First-principles data

Cr2MnZnF8 (C2/m), (100) surface, 10.2 Å film | HISS (remark: not the ground state) | electron affinity: 2.52 eV